Computed values

## a-InGaZnO₄, Zn atom (bonded to 4 O; 2.76 Å from the defect) at interstitial H (charge +1; as a hydroxyl; nearest metals Ga at 2.5 Å, In at 2.6 Å, In at 2.8 Å, Zn at 2.8 Å and Ga at 2.8 Å)
r²SCAN results
remark: not checked against measurements; a learned potential made the glass; without the cell's charged background, about 0.2 eV higher per unit of positive charge; with the core hole its sign may differ
initial-state Zn 1s binding energy relative to the average for zinc in the defect-free film: 0.74 eV
Zn 1s BE shift (initial state only, same atom, defective minus pristine): 0.24 eV

## Ru monomer at an A step (square microfacet) on Ru(0001), with Ti at every third edge site
GGA-PBEsol results
remark: the same calculation in r2SCAN+rVV10 missed its lab check on barriers; the adatom is metastable, as it's lower once it enters or rearranges the surface; the added element's arrangement is assumed
activation energy for adatom hopping on the upper terrace: 0.758 eV
diffusion barrier for hopping along the lower step edge: 1.280 eV
step-down diffusion barrier via the hopping mechanism, relative to the upper-edge site: 1.209 eV
additional step-edge barrier for hopping down, taken as descent saddle energy minus terrace saddle energy: 0.516 eV
interlayer diffusion barrier by the exchange (push-out) mechanism, from the upper step edge: 0.284 eV
step-edge (Ehrlich–Schwoebel) barrier for interlayer exchange, descent saddle minus terrace saddle: -0.409 eV

## a-Ga₂O₃, O atom (bonded to 3 Ga; 2.73 Å from the defect) at an O vacancy holding two H (charge +2; as one H on metal and a hydroxyl; the missing O was bonded to 3 Ga; nearest metals Ga at 1.8 Å, Ga at 1.9 Å, Ga at 2.4 Å, Ga at 3.1 Å and Ga at 3.5 Å)
LAK on r2SCAN geometries results
remark: such values missed their lab check; a learned potential made the glass
¹⁷O quadrupole coupling constant (C_Q): 5.66 MHz

## single Cr adatom on H-terminated Si(111) (one H per surface Si atom)
rev-vdW-DF2 results
remark: the same calculation in r2SCAN+rVV10 missed its lab check on barriers
activation energy for adatom hopping along the easiest direction: 0.210 eV

## amorphous SiO2 with 4.1 OH per nm², reaction O-H* + MoO2Cl2 → O-MoO2Cl* + HCl at a full inhibitor layer of hexamethyldisilazane (bound by SiMe3(NHSiMe3) + H* → SiC3H9* + SiC3H11N; 2.8 per nm²), 1.45 nm² cell, gas at 10 Pa
transition-state theory on r2SCAN+rVV10 results
remark: not checked against measurements; one patch of a glass that a learned potential made; the slab has a lower form; with estimated vibrations
k_B T² d ln k/dT for the reaction from the adsorbed state at 400 °C: 1.01 eV
log10(A / s⁻¹) for the reaction from the adsorbed state at 400 °C: 11.4
log k (base 10, k in s⁻¹) for the surface reaction from the adsorbed state at 400 °C: 3.9
decadic logarithm of the reverse reaction rate constant, k in s⁻¹, at 400 °C: 8.2
lg of the reactive collision probability at the surface at 400 °C: -10.5

## α-alumina (#167), Rh substitutional on Al, net spin moment: 1 μB for charge -3, 0 μB for charge -4
r²SCAN results
remark: one charge is never the lowest (negative U); an unsure charge correction
generalized coordinate change ΔQ, charge states -3/-4: 4.27 amu^½ Å
largest single-atom relaxation between charge states -3 and -4: 0.36 angstrom

## TaN (P-6m2), free-standing 0.62 nm diameter [0001] nanowire, 8 atoms per repeat, as Ta4N4, 300 K, current along the wire
PBEsol on rescaled r2SCAN geometries results
remark: not checked against measurements; partly reconstructed from the ideal cut
conductance in the ballistic limit: 2.47 G₀
specific ballistic conductance G_b/A: 0.646 ×10¹⁵ S/m²
area-normalized ballistic conductance relative to bulk: 20.2
fraction of bulk conductivity at the same constant scattering time: 36.0
max(G_up, G_down)/G_total in the ballistic limit: 50 %

## hydroxylated monoclinic HfO2(-111), with 2.3 terminal OH and 2.3 bridging OH per nm², C atom (bonded to 2 H and 2 C) of intact adsorbed (3-aminopropyl)triethoxysilane, coverage 0.76 per nm²
PBEsol ΔSCF on r2SCAN+rVV10 geometries results
remark: not checked against measurements; partly dissociated, with a bond stretched by over 18%; a bond of the surface opens
core-level C 1s binding-energy shift (relative to C bonded to 2 H and 2 C in gaseous APTES): -0.44 eV